Computed values

Compound & Space group & Theory & Result & observed \\
\hline
BaMg2PbH2 & P-3m1 & r2SCAN & crystallographic density D$_x$ 4.60 g/cm3; decomposition energy (negative if stable) 40 meV per atom; cohesive energy per atom 2.59 eV/atom; electronic density of states at the Fermi level N(E$_F$) 0.04 per eV per atom & - \\
Ag2CdGeO4 & Pmn21 & r²SCAN+rVV10 & crystallographic density D$_x$ 6.63 g/cm3; decomposition energy (negative if stable) 59 meV per atom; cohesive energy per atom 3.95 eV/atom & - \\
Cu$_2$Te (copper(I) telluride) & No. 164 & r²SCAN+rVV10 & crystallographic density D$_x$ 7.54 g/cm3; decomposition energy (negative if stable) 30 meV per atom; cohesive energy per atom 3.62 eV/atom; electronic density of states at the Fermi level N(E$_F$) 0.14 per eV per atom & Cu2Te (phase not stated): density 7.27 g/cm³, cohesive energy 3.18 eV per atom (heats of formation) \\
Li$_4$Mg$_2$GaAl & No. 115 & r2SCAN & crystallographic density D$_x$ 2.04 g/cm3; decomposition energy (negative if stable) 17 meV per atom; cohesive energy per atom 2.20 eV/atom; electronic density of states at the Fermi level N(E$_F$) 0.28 per eV per atom & - \\
Br4Cl3F & Amm2 & r²SCAN+rVV10 & crystallographic density D$_x$ 3.48 g/cm3; decomposition energy (negative if stable) 31 meV per atom; cohesive energy per atom 1.57 eV/atom & - \\
XeCl$_2$ (xenon dichloride) & No. 136 & r²SCAN+D3 & crystallographic density D$_x$ 2.31 g/cm3 & - \\
BaCu5ZnP2 & P4/mmm & r2SCAN & crystallographic density D$_x$ 6.64 g/cm3; decomposition energy (negative if stable) -7 meV per atom; cohesive energy per atom 3.74 eV/atom; electronic density of states at the Fermi level N(E$_F$) 0.21 per eV per atom & - \\
CaGeO$_3$ (calcium metagermanate) & No. 15 & r²SCAN+rVV10 & crystallographic density D$_x$ 3.83 g/cm3; cohesive energy per atom 5.51 eV/atom & CaGeO3 (perovskite, Pnma): density 5.17 g/cm³ \\
LiTe & No. 44 & r²SCAN+rVV10 & crystallographic density D$_x$ 4.34 g/cm3; cohesive energy per atom 2.85 eV/atom; electronic density of states at the Fermi level N(E$_F$) 0.21 per eV per atom & - \\
LuYS2 & P4/mmm & r2SCAN & crystallographic density D$_x$ 6.74 g/cm3; decomposition energy (negative if stable) 13 meV per atom; cohesive energy per atom 5.74 eV/atom; electronic density of states at the Fermi level N(E$_F$) 0.43 per eV per atom & - \\
NbO(PO$_4$) (niobium oxyphosphate) & No. 85 & r2SCAN & crystallographic density D$_x$ 4.01 g/cm3; decomposition energy (negative if stable) -37 meV per atom; cohesive energy per atom 6.12 eV/atom & - \\
BaIr$_2$B$_2$ & No. 70 & r2SCAN & crystallographic density D$_x$ 11.21 g/cm3; decomposition energy (negative if stable) -38 meV per atom; cohesive energy per atom 6.32 eV/atom; electronic density of states at the Fermi level N(E$_F$) 0.226 per eV per atom & - \\
Sc$_5$Pt$_4$Si$_6$ & No. 71 & r2SCAN & crystallographic density D$_x$ 7.85 g/cm3; decomposition energy (negative if stable) -19 meV per atom; cohesive energy per atom 5.88 eV/atom; electronic density of states at the Fermi level N(E$_F$) 0.27 per eV per atom & - \\
LiBH4 & I-4 & r2SCAN & crystallographic density D$_x$ 0.72 g/cm3; decomposition energy (negative if stable) 24 meV per atom; cohesive energy per atom 3.20 eV/atom & LiBH4 (Pnma): density 660 kg/m³ (298 K) \\
HgGe & No. 166 & r²SCAN+rVV10 & crystallographic density D$_x$ 7.95 g/cm3; cohesive energy per atom 2.21 eV/atom; electronic density of states at the Fermi level N(E$_F$) 0.229 per eV per atom & - \\
ZrCuGe & No. 129 & r2SCAN & crystallographic density D$_x$ 7.73 g/cm3; cohesive energy per atom 5.13 eV/atom; electronic density of states at the Fermi level N(E$_F$) 0.362 per eV per atom & - \\
BiSbAsF$_9$ & No. 5 & r2SCAN & crystallographic density D$_x$ 5.01 g/cm3; decomposition energy (negative if stable) 33 meV per atom; cohesive energy per atom 3.72 eV/atom & - \\
Bi$_2$TeS$_2$ & No. 160 & r²SCAN+D4 & crystallographic density D$_x$ 6.97 g/cm3; decomposition energy (negative if stable) 21 meV per atom & - \\
Pt$_2$Be & No. 225 & r2SCAN & crystallographic density D$_x$ 16.20 g/cm3; decomposition energy (negative if stable) 43 meV per atom; cohesive energy per atom 5.60 eV/atom; electronic density of states at the Fermi level N(E$_F$) 0.34 per eV per atom & - \\
1T-Li$_2$NiO$_2$ & - & r2SCAN & crystallographic density D$_x$ 4.20 g/cm3; decomposition energy (negative if stable) 30 meV per atom; cohesive energy per atom 4.35 eV/atom & - \\
NbO$_2$(OCN) & No. 7 & rev-vdW-DF2 & crystallographic density D$_x$ 3.07 g/cm3 & - \\
LiZr$_2$RhIn$_2$ & No. 123 & PBEsol & crystallographic density D$_x$ 7.74 g/cm3; electronic density of states at the Fermi level N(E$_F$) 1.05 per eV per atom & - \\
ThTc$_2$Si$_2$ & No. 139 & r2SCAN & crystallographic density D$_x$ 9.04 g/cm3; decomposition energy (negative if stable) -1 meV per atom; cohesive energy per atom 6.25 eV/atom; electronic density of states at the Fermi level N(E$_F$) 0.89 per eV per atom & - \\
Y$_5$PdTe$_4$ & No. 63 & r2SCAN & crystallographic density D$_x$ 6.30 g/cm3; decomposition energy (negative if stable) 31 meV per atom; cohesive energy per atom 4.78 eV/atom; electronic density of states at the Fermi level N(E$_F$) 0.58 per eV per atom & - \\